A neutral As-on-Ga antisite (site 1 of 4) in Ga3NAs2 [Pmm2] (24-atom cell, from the pure elements) was studied in r²SCAN, where its formation energy equals 1.62 eV. The neutral point defect In_Ti in Ti-Ir-In compound Ti2Ir2In [#127] (30-atom cell, from the pure elements) was studied in PBEsol, where its formation energy equals 1.78 eV. Within r²SCAN, a neutral La vacancy (9-fold site) in La8SiSb5 [I-4] (28-atom cell, from the pure elements) is found to have a formation energy of 1.65 eV. Within AM05, the neutral point defect Ni_Nb in niobium nickel silicide Nb2Ni3Si [#166] (24-atom cell, from the pure elements) (remark: doubtful: it includes the strain energy of another functional's geometry) is found to have a formation energy of 0.32 eV.